Computed values

A neutral Si interstitial (Si_i) in Mg4SnSiO8 (space group C2/m) (28-atom host supercell, chemical potentials taken from the elemental phases) was studied in SCAN (remark: doubtful: it includes the strain energy of another functional's geometry), where its formation energy E_f equals 4.57 eV.

A neutral N monovacancy (VN) (site 3 of 4) in TaMo4CN4 (space group P3m1) (40-atom host supercell, chemical potentials taken from the elemental phases) was studied in GGA-PBEsol, where its formation energy E_f equals 1.43 eV.

Within HSE, a neutral Cu monovacancy (VCu) (site 3 of 3) in Sr2Cu4GeAs3 (space group P-4m2) (30-atom host supercell, chemical potentials taken from the elemental phases) (remark: doubtful: it includes the strain energy of another functional's geometry) is found to have a formation energy E_f of 0.76 eV.

A neutral Sr interstitial (Sr_i) in Sr3MgAg8 (space group Cm) (36-atom host supercell, chemical potentials taken from the elemental phases) was studied in optB88-vdW (remark: doubtful: it includes the strain energy of another functional's geometry), where its formation energy E_f equals 0.82 eV.